the aqueous cleavage of the Si-Si bond of Si(AsH2)(SiH3)(OH)-SiH3 (a cluster model of silicon with arsenic) by HF, 3 further explicit waters, etchant at 1 mol/L, associative path by LC-ωPBE-D3(BJ)/SMD//B3LYP-D4 (remark: this method missed its lab check) → G(reactant complex) − G(separated reactants) at 25 °C 16.1 kJ mol⁻¹, G_rel of the 1st TS (Si–F formation with 2-fold H transfer, 25 °C, separated reactants as reference) 58.6 kJ mol⁻¹, Gibbs free energy of the intermediate (adduct) relative to the separated reactants at 25 °C 51.5 kJ mol⁻¹, G_rel of TS2 (Si–Si scission + 2 H transfers, 25 °C, zero at isolated reactants) 111.7 kJ mol⁻¹, relative free energy of the product complex (PC) at 25 °C, with the sum of the isolated reactants set to zero -74.7 kJ mol⁻¹
decomposition CH2CHCH2* → CH2CHCH* + H* over Si-terminated PtSi(011), indexed with b < a < c by optB88-vdW//rev-vdW-DF2 (remark: the same calculation in rev-vdW-DF2 missed its lab check) → activation energy (Ea) relative to the adsorbed reactant state 1.10 eV
F-doped amorphous In-Zn-O (one F_O, In:Zn = 2:1), original O-site coordination: 1 Zn + 2 In at 1.90, 2.05 and 2.08 Å, respectively by DFT-r2SCAN (remark: a learned potential made the glass; not checked against measurements; one site in one model) → incorporation energy of ½F2 into the O vacancy (initial charge 0, final charge +1, Fermi energy at the CBM, negative if exothermic) -4.58 eV, incorporation energy of ½F2 into the O vacancy (initial charge +2, final charge +1, Fermi energy at the CBM, negative if exothermic) -3.54 eV
CH3COOH(aq) + Si(OH)(NH2)2(NHSiH3)(aq) → Si(OH)(NH2)2(OC(O)(CH3))(aq) + SiH3(NH2)(aq), un-ionized molecules at 1 M in pure water, without explicit solvation by DLPNO-CCSD(T)/CBS//B3LYP-D4 plus ωB97M-V/SMD solvation (remark: checked against only a few measurements) → Gibbs free energy of reaction at 25 °C -23.1 kJ mol⁻¹
isolated P⁰–Pt⁰ atom pair, lowest-lying state found, measured from the free-atom dissociation limit by scalar-relativistic LDA (remark: not checked against measurements; lacks spin-orbit coupling, which matters here) → interatomic potential at 1.6 Å -0.217 eV, interatomic potential at 1.8 Å -4.644 eV, interatomic potential at 2 Å -5.643 eV
isolated Ru⁰–Pb⁰ atom pair, lowest-lying state found, measured from the free-atom dissociation limit by scalar-relativistic r2SCAN (remark: not checked against measurements) → interatomic potential at 0.9 Å 473.5 eV, interatomic potential at 1 Å 300.7 eV
Hf(HI)(NH)I2 on the mixed hafnium/nitrogen-terminated HfN (100) surface by r2SCAN+rVV10//rev-vdW-DF2 (remark: the same calculation in rev-vdW-DF2 missed its lab check; the program warned about an electronic state) → formation energy taking Hf(s), HI(g), NH3(g) and H2(g) as the reference states -7.59 eV
electron-induced heterolysis AlCl(SH) → AlCl⁺ + SH⁻ in the gas phase by PBE0-D3(BJ)//ωB97X-D3(BJ) (remark: not checked against measurements) → Eth (thermochemical, 0 K) 9.09 eV
clean NiO(100), reaction Ni* + Hacnac(g) → Ni(acnac)* + H* (on O) (acnac = 4-iminopent-2-en-2-olate) at a top Ni atom (originally bonded to 5 O), surface unit cell of 1.38 nm² by ωB97M-V//r2SCAN+rVV10 (remark: not checked against measurements) → reaction energy of ligand uptake -1.10 eV
monoclinic HfO2, Al dopant on a Hf site, charge 0, spin 1/2, about C1 symmetry, nucleus: Hf with 7 O at 2.04 to 2.29 Å, 2.29 Å from the atom with the most spin by r2SCAN on HSE06 geometries (remark: a lower, rearranged state exists; the isotropic part lacks core polarization) → isotropic hyperfine coupling constant of ¹⁷⁷Hf -14.2 MHz, ¹⁷⁷Hf anisotropic hyperfine parameter b (A∥ = a + 2b) -0.69 MHz
substitutional Ta on the Rh site at the Σ3 (112)[1-10] symmetric tilt grain boundary of CsCl-type RhAl, one solute per 0.87 nm² of boundary area by DFT-r2SCAN (remark: not checked against measurements) → Rice-Wang strengthening energy per solute atom (positive = strengthening, negative = embrittling), solute in its most stable site on either fracture surface 0.14 eV, change in work of separation per unit area (solute at its most stable site on either fracture surface) 0.03 J m⁻², ΔE_seg,surf vs substitutional site in bulk RhAl, most stable site on either fracture surface, negative if bound -1.05 eV
amorphous indium gallium zinc oxide with an atomic ratio of In:Ga:Zn = 1:3:2, Zn atom (bonded to 4 O; 3.54 Å from the defect) at an O vacancy (charge 0; the missing O was bonded to 1 In, 1 Ga and 2 Zn; nearest metals Ga at 1.5 Å, Zn at 1.5 Å, Zn at 2.3 Å, In at 2.7 Å and Ga at 3.4 Å) by DFT-r2SCAN (remark: such values missed their lab check; a learned potential made the glass) → electric quadrupole interaction constant C_Q(⁶⁷Zn) 18.6 MHz, electric field gradient asymmetry parameter 0.62
4H-SiC [P63mc, hexagonal], native Si interstitial, spin magnetic moments of 0 and 1 μB in charge states +4 and +3, respectively, metastable in charge state +3 by DFT-HSE06 (remark: one charge is never the lowest (negative U); an unsure charge correction; such values missed their lab check) → structural relaxation energy of the q = +4 state from the atomic positions of the q = +3 state 0.29 eV, Huang–Rhys factor in charge state +4, starting from the geometry of charge state +3 3.8, accepting-mode phonon energy ħΩ for charge state +4, along the +4/+3 configuration coordinate 65 meV, accepting-mode phonon energy ħΩ for charge state +3, along the +4/+3 configuration coordinate 57 meV, 0 K emission peak width (FWHM) for capture of a VBM hole by the +3 charge state 0.38 eV
bond-breaking step that turns adsorbed CH3CH into adsorbed CH2CH plus hydrogen adatom on Ni/Si-terminated NiSi(111) by harmonic transition-state theory on r2SCAN+rVV10//rev-vdW-DF2 (remark: the same calculation in rev-vdW-DF2 missed its lab check on barriers) → base-10 logarithm of the forward reaction rate constant in s⁻¹ at 200 °C 0.5, base-10 logarithm of the forward reaction rate constant in s⁻¹ at 300 °C 2.6, base-10 logarithm of the forward reaction rate constant in s⁻¹ at 400 °C 4.1, log10(k_rev/s⁻¹) at 300 °C, per site at unit coverages -4.7
layered hexagonal GaN alloyed with Zn and Zr (8.33% and 8.33% of the cation sublattice, respectively), flat layers imposed, 0 GPa, Ga40Zn4Zr4N48 quasirandom supercell, single configuration by r2SCAN+rVV10 → average Bader charge of Ga 1.69 e, average Bader charge of Zn 1.13 e, average Bader charge of Zr 2.33 e, average Bader charge of N -1.70 e
AlNi [Pm-3m, cubic], interstitial Br diffusion, p(HBr) = p(H2) = 1 bar, assuming a dilute solution and no compound formation by r2SCAN+rVV10 + harmonic transition-state theory on rescaled r2SCAN geometries and vibrations (remark: not checked against measurements; the small cell strains the interstitial, raising its energy; the small cell strains the saddle, raising its energy) → log10 P (permeability in atoms/m/s, T = 100 °C) -99.7, log10 P (permeability in atoms/m/s, T = 400 °C) -47.7, log10 P (permeability in atoms/m/s, T = 800 °C) -23.5
gas-phase dissociation GaH2(NEt2) → GaH(NEt2) + H by CCSD(T)//ωB97X-D3(BJ) (remark: not checked against measurements) → bond cleavage energy at 0 K 3.50 eV
isolated Sr⁰–In⁰ atom pair, lowest-lying state found, measured from the free-atom dissociation limit by scalar-relativistic Hartree-Fock (remark: not checked against measurements) → interatomic potential at 0.3 Å 10995.6 eV, interatomic potential at 0.35 Å 7533.5 eV, interatomic potential at 0.4 Å 5271.1 eV, interatomic potential at 0.45 Å 3725.3 eV, interatomic potential at 0.5 Å 2721.3 eV, interatomic potential at 0.6 Å 1567.4 eV
clean Si(001)-(2×1) surface with rebonded SB step edges, reaction H2O(g) → OH* + H* (dissociative adsorption) at the two atoms of the upper terrace's last dimer (bare Si and bare Si), surface cell area 4.73 nm² by transition-state theory on HSE06-D3(BJ)//r2SCAN+rVV10 (remark: r2SCAN+rVV10 missed its lab check on barriers; the steps were kept buckled, though a level form with spins is lower in some methods) → log10 of the rate in s⁻¹ per unoccupied site for gas-phase reactant at 1 Torr crossing the barrier at 600 °C 4.7, log10 of the rate in s⁻¹ per unoccupied site for gas-phase reactant at 1 Torr crossing the barrier at 800 °C 4.3, log10 of the rate in s⁻¹ per unoccupied site for gas-phase reactant at 1 Torr crossing the barrier at 1000 °C 4.0, log10 k (s⁻¹) for barrier crossing from the adsorbed state, 400 °C 9.6, log10 k (s⁻¹) for barrier crossing from the adsorbed state, 600 °C 10.3, log10 k (s⁻¹) for barrier crossing from the adsorbed state, 800 °C 10.8
Ir [Fm-3m, cubic], substitutional-interstitial Ti-N pair (Ti on the Ir site), 108-site supercell, pair separation 4.22 Å, 1 common host neighbor, N coordinated by 4 Ir by PBEsol on rescaled r2SCAN geometries (remark: not checked against measurements) → Eb (positive if bound) 0.058 eV
an isolated pair of neutral B and Re atoms, lowest electronic state found, spin-unrestricted by scalar-relativistic MP2 (remark: unlike r2SCAN's) → number of excess majority-spin electrons at a distance of 0.9 Å 0.00
tetragonal (P42/nmc) Hf0.5Zr0.5O2 with Sc on 6.25% of the cation sites and compensating vacancies on 1.56% of the O sites, clamped to the polar phase's (111) plane at +1% biaxial strain, in its own lowest orientation, one quasi-random Hf15Zr15Sc2O63 cell by DFT (LDA) (remark: not checked against measurements) → short lattice constant of the pseudocubic cell 5.039 Å, intermediate pseudo-cubic cell parameter 5.042 Å, longest pseudocubic lattice parameter 5.113 Å
amorphous Al2O3 surface with an OH density of 7.2 nm⁻², reaction [C2H3O2]* + MoCp2H2 → H* + [C2H3O2]MoH(C5H5)2* (MoCp2H2 = bis(cyclopentadienyl)dihydridomolybdenum) at a full inhibitor layer of acetic acid (bound by AcOH + OH* → C2H3O2* + H2O; 5.4 per nm²), 1.11 nm² surface unit cell, gas-phase pressure of 10 Pa by transition-state theory on rev-vdW-DF2//r2SCAN+rVV10 (remark: not checked against measurements; a higher saddle may lie on the way; an unconfirmed saddle; one patch of a glass that a learned potential made; other bonds change too; the product can fall back, so it assumes a further step that takes 1 s; the reference layer relaxed to a lower form; the slab has a lower form; with estimated vibrations) → log₁₀ of the net reaction rate per surface site (s⁻¹) at 150 °C, side reactions ignored -35.5, log₁₀ of the net reaction rate per surface site (s⁻¹) at 250 °C, side reactions ignored -28.9, log₁₀ of the net reaction rate per surface site (s⁻¹) at 350 °C, side reactions ignored -25.4
V_O defect in amorphous In-Ga-Zn oxide, In/Ga/Zn = 1/3/6, number of atoms: 154, sample index: 7 by HSE06 (relaxed in HSE06) + transition-state theory with r2SCAN prefactors (remark: a learned potential made the glass; not checked against measurements) → activation energy of the defect diffusion coefficient, charge +2, 100–400 °C 1.88 eV, log D0 (base 10, D0 in cm²/s) from the Arrhenius relation D = D0 exp(-Ea/kT), q = +2, 100 to 400 °C -1.9
amorphous InGaZnO4, O atom (bonded to 1 In, 1 Ga and 2 Zn; 3.46 Å from the defect) at an O vacancy (charge 0; the missing O was bonded to 2 In, 1 Ga and 1 Zn; nearest metals Ga at 1.4 Å, In at 2.0 Å, Zn at 2.5 Å, In at 2.7 Å and Zn at 3.2 Å) by DFT-r2SCAN (remark: such values missed their lab check; a learned potential made the glass) → ¹⁷O quadrupolar coupling constant C_Q 3.10 MHz, electric field gradient asymmetry parameter 0.89
wurtzite GaN [P63mc], N on Ga's site, net spin 1 μB at charge +1 and 0 μB at charge 0 by DFT-HSE06 → (+1/0) level relative to the valence band maximum 1.85 eV, (+1/0) level's depth below the conduction band minimum 1.36 eV
amorphous indium gallium zinc oxide with an atomic ratio of In:Ga:Zn = 4:1:1, O atom (bonded to 4 In; 3.50 Å from the defect) at interstitial H (charge -1; as a hydroxyl; nearest metals In at 2.6 Å, In at 2.6 Å, Zn at 2.7 Å, In at 2.8 Å and In at 2.8 Å) by DFT-r2SCAN (remark: not checked against measurements; a learned potential made the glass; metals trap two of the electrons, and in HSE06 such forms are almost never as stable as charge +1; without the cell's charged background, about 0.2 eV higher per unit of positive charge; with the core hole its sign may differ) → O 1s binding energy shift in the initial-state approximation, relative to the O mean in the pristine film 0.28 eV, initial-state ΔBE(O 1s) vs. the same atom without the defect 0.20 eV
clean RuAl(110), F atom (in FS; bonded to S) of reacted SF4 (split into FS (on Ru), F (on Al) and 2 × F (on Al and Ru)), at a coverage of 1.00/nm² by r2SCAN ΔSCF on r2SCAN+rVV10 geometries (remark: its lab check passed, but had no case like this; other products may be lower) → F 1s core-level binding energy (CLBE, Fermi-level reference, aligned to one measured peak) 683.55 eV
isolated B⁰–Au⁰ atom pair, lowest-lying state found, measured from the free-atom dissociation limit by scalar-relativistic ωB97M-V (remark: not checked against measurements) → interatomic potential at 1.1 Å 24.27 eV, interatomic potential at 1.2 Å 13.33 eV, interatomic potential at 1.3 Å 6.516 eV, interatomic potential at 1.4 Å 2.271 eV, interatomic potential at 1.5 Å -0.339 eV, interatomic potential at 1.6 Å -1.891 eV
reaction Ru(C2H5)Cp(CO)2* → Ru(cyclo[CCHCHCHCH])(C2H5)(CO)2* + H* on Ru(0001) precovered with 5.0 C2H5 per nm², 1.59 nm² surface supercell by optB88-vdW//rev-vdW-DF2 (remark: the same calculation in rev-vdW-DF2 missed its lab check on clean surfaces' barriers; the layer rearranges into a higher form than its reference, and a lower one may exist; the search may have missed a lower arrangement of the layer) → activation energy (Ea) relative to the adsorbed reactant state 0.69 eV, saddle-point energy with respect to the gaseous reactant -0.67 eV
cubic Y2O3 [Ia-3, cubic], Cu dopant on an Y site, 8a site, CN = 6 (O), d_avg = 2.28 Å by DFT-r2SCAN → nearest-neighbour Cu–O distance, charge state +2 2.01 Å, Cu displacement from the ideal lattice site, charge state +2 0.00 Å, nearest-neighbour Cu–O distance, charge state +1 1.99 Å, Cu displacement from the ideal lattice site, charge state +1 0.00 Å, nearest-neighbour Cu–O distance, charge state 0 2.14 Å, Cu displacement from the ideal lattice site, charge state 0 0.01 Å
zincite (ZnO), vacancy–Al defect pair (Va_Zn–Al_Zn), charge +1, spin 1, about Cs symmetry, nucleus: Zn with 4 O at 1.94 to 2.00 Å, 2.0 Å from the atom with the most spin, mean of 2 alike, the lower in isotropic coupling's size of 2 such by DFT-HSE06 (remark: the isotropic part lacks core polarization) → smallest-magnitude principal value of the ⁶⁷Zn hyperfine tensor -8.08 MHz, ⁶⁷Zn principal hyperfine coupling constant (intermediate in magnitude) -8.81 MHz, ⁶⁷Zn HFC tensor eigenvalue of greatest magnitude -11.1 MHz